## Sr2ZnPAs in Cmc21, (110) surface, 4.1 Å film
PET-OMAD-S+D3(BJ) (machine-learned potential) results
surface energy per unit area: 0.99 J m-2

## Cu2FeSnS4 (CFTS) in I-42m, No. 121, (100) slab, 13.5 Å slab
DFT-r2SCAN results
remark: not the ground state
surface energy per unit area: 0.83 J m-2

## CrMoV2(110) slab in Fm-3m, No. 225, 10.5 Å slab
DFT-r2SCAN results
surface energy per unit area: 2.97 J m-2

## Pt2Cu5Ge in Pbam, (100) surface, 5.2 Å film
DFT-HSE06 results
remark: doubtful: it includes the strain energy of another functional's geometry
surface energy per unit area: 1.50 J m-2

## MoW2Ta(010) slab in Immm, No. 71, 8.9 Å slab
vdW-DF3-opt1 results
remark: doubtful: it includes the strain energy of another functional's geometry
surface energy per unit area: 3.33 J m-2

## HgSn2Pb2S5(010) slab in Cm, No. 8, 6.2 Å slab
DFT-HSE06 results
surface energy per unit area: 0.26 J m-2

## HfV3C4 in R-3m, (11-20) surface, 4.5 Å film
vdW-DF3-opt1 results
remark: doubtful: it includes the strain energy of another functional's geometry
surface energy per unit area: 3.52 J m-2

## NiSrTeO6(11-20) slab in P312, No. 149, 10.0 Å slab
DFT-PBEsol results
remark: doubtful: the cells may be in different spin or electronic states, so their differences needn't come from the stated change
surface energy per unit area: 1.38 J m-2

## In6Cu7(10-11) slab in R-3m, No. 166, 4.4 Å slab
AM05 results
remark: doubtful: it includes the strain energy of another functional's geometry
surface energy per unit area: 1.10 J m-2

## ordered K0.5Na0.5CdSb(11-20) slab in P-3m1, No. 164, 9.6 Å slab
DFT-PBEsol results
surface energy per unit area: 0.33 J m-2

## TaSiP(100) slab in P4/nmm, No. 129, 8.5 Å slab
DFT-HSE06 results
remark: doubtful: it includes the strain energy of another functional's geometry
surface energy per unit area: 2.24 J m-2

## Al2GaB2N5(010) slab in Imm2, No. 44, 14.3 Å slab
DFT (LDA) results
remark: doubtful: it includes the strain energy of another functional's geometry
surface energy per unit area: 3.07 J m-2

## Bi3AsTe3(010) slab in P21/m, No. 11, 6.5 Å slab
PET-OMAD-S (machine-learned potential) results
surface energy per unit area: 0.38 J m-2

## Cu2Si(10-10) slab in P-62m, No. 189, 9.9 Å slab
DFT-PBEsol results
surface energy per unit area: 1.29 J m-2

## D0a Ni3Mo(001) slab, 8.8 Å slab
DFT-PBEsol results
surface energy per unit area: 3.05 J m-2

## Zr4N5(001) slab in C2/m, No. 12, 20.4 Å slab
DFT-PBEsol results
surface energy per unit area: 1.38 J m-2